Task: estimate the DFT-r2SCAN result for AlCO2N [C2/c].
Answer: energy of formation -1.57 eV per atom